{"formula": "ZrAg4", "sg": "Immm", "case": "(001) surface, 21.8 Å film", "xc": "r²SCAN+SOC", "remark": "doubtful: it includes the strain energy of another functional's geometry", "surface energy [J/m2]": 0.96}
{"formula": "Sc4CoRu3C8", "sg": "I-42m", "xc": "r2SCAN meta-GGA", "density [g/cm³]": 5.900, "mean distance to the nearest neighbour [Å]": 1.772, "lattice constant a [Å]": 4.943, "lattice constant c [Å]": 14.70, "mean distance from Ru to its 4 nearest neighbours [Å]": 2.147, "mean distance from Co to its 4 nearest neighbours [Å]": 2.018}
{"formula": "BaRhPdBi2", "sg": "P-1", "xc": "DFT-LDA", "density of states within about 0.4 eV of the Fermi level [states/eV per atom]": 0.613}
{"formula": "Li3PrSb2", "sg": "P-3m1", "xc": "DFT (PBEsol)", "formation energy [eV/atom]": -0.83}
{"formula": "CaZrIr2", "sg": "P4/mmm", "xc": "PET-OMAD-S (machine-learned potential)", "formation energy [eV/atom]": -0.61}
{"formula": "cubic BaMoO3", "case": "Mn_Mo defect, substitution level 1/8", "xc": "DFT (PBEsol)", "density of states within about 0.4 eV of the Fermi level [states/eV per atom]": 0.365, "net spin moment of the cell [μB]": 4.554, "largest spin moment on one atom [μB]": 3.412}
{"formula": "MgCu2SiSe4 (1 0 0) surface", "sg": "I-42m", "case": "thickness t = 14.2 Å", "xc": "r2SCAN meta-GGA", "mean distance to the nearest neighbour [Å]": 2.324, "distance between the film's outermost nuclei [Å]": 14.42, "shortest distance between two atoms [Å]": 2.210}
{"formula": "Sc2S3", "sg": "Fddd", "xc": "HSE06 hybrid DFT", "calculated widest gap near the Fermi level [eV]": 1.999, "calculated gap between filled and empty levels [eV]": 1.999, "experimental value": "band gap = 2.8 eV"}